Simulation summary

the exchange reaction Al(C2H5)2F(g) + Zn(C2H5)2(g) → Al(C2H5)3(g) + Zn(C2H5)F(g) was studied in collision-limit rate theory on ωB97M-V//ωB97X-D3(BJ) (remark: not checked against measurements; no saddle was found, and the real rate may be far lower), where its log10 of an upper bound on the reaction probability per collision (100 °C, high-pressure limit) equals -12.8, its log10 of an upper bound on the reaction probability per collision (200 °C, high-pressure limit) equals -10.2, its log10 of an upper bound on the reaction probability per collision (300 °C, high-pressure limit) equals -8.5 and its log10 of an upper bound on the reaction probability per collision (400 °C, high-pressure limit) equals -7.4.
the gas-phase conversion of ZrH2Cl2 to ZrH3Cl via protonolysis by H2 with release of HCl was studied in collision-limit rate theory on ωB97M-V//ωB97X-D3(BJ) (remark: this method missed its lab check on rates; no saddle was found, and the real rate may be far lower), where its log10 of an upper bound on the reaction probability per collision (100 °C, high-pressure limit) equals -28.1, its log10 of an upper bound on the reaction probability per collision (200 °C, high-pressure limit) equals -22.1, its log10 of an upper bound on the reaction probability per collision (300 °C, high-pressure limit) equals -18.2 and its log10 of an upper bound on the reaction probability per collision (400 °C, high-pressure limit) equals -15.4.
Within collision-limit rate theory on ωB97M-V//ωB97X-D3(BJ), the gas-phase protolysis ScCp2Cl + CH3CH2OH → Sc(CH3CH2O)Cp2 + HCl (remark: this method missed its lab check on rates; no saddle was found, and the real rate may be far lower) is found to have a log10 of an upper bound on the reaction probability per collision (100 °C, high-pressure limit) of -8.8, a log10 of an upper bound on the reaction probability per collision (200 °C, high-pressure limit) of -7.4, a log10 of an upper bound on the reaction probability per collision (300 °C, high-pressure limit) of -6.5 and a log10 of an upper bound on the reaction probability per collision (400 °C, high-pressure limit) of -5.8.
the gas-phase protolysis ScCp2Cl + CH3OH → Sc(CH3O)Cp2 + HCl was studied in collision-limit rate theory on ωB97M-V//ωB97X-D3(BJ) (remark: this method missed its lab check on rates; no saddle was found, and the real rate may be far lower), where its log10 of an upper bound on the reaction probability per collision (100 °C, high-pressure limit) equals -8.5, its log10 of an upper bound on the reaction probability per collision (200 °C, high-pressure limit) equals -7.0, its log10 of an upper bound on the reaction probability per collision (300 °C, high-pressure limit) equals -6.0 and its log10 of an upper bound on the reaction probability per collision (400 °C, high-pressure limit) equals -5.3.